Calculated properties

| compound | case | functional | remark | interatomic distance from the attacked Al center to the leaving-group N [Å] | Al–H distance (attacked atom to the molecule's attacking atom) [Å] | attacking hydrogen–transferred hydrogen separation [Å] | leaving N–transferred H separation [Å] |
|---|---|---|---|---|---|---|---|
| amorphous Al3O3N | reaction Al-N + H2 → Al-H + H-N of one molecule with one Al-N bond, at one 1.93 Å bond picked for a low product, with the attacked Al bonded to 2 O and 2 N, and the leaving N to 4 Al at angles of 100°, 107° and 107° to the bond, in the product | r²SCAN+rVV10 | a learned potential made the glass; other bonds change too | 3.20 | 1.60 | 3.16 | 1.03 |